DFT results

Calculations on K3Rb3OTe2 in Fmm2, No. 42 with r2SCAN+D3(BJ)-ATM yield an atomic volume of 34.8 Å³/atom.
Calculations on Mg2CdZnO4 in P-4m2 with optPBE-vdW yield a K0 of 112 GPa.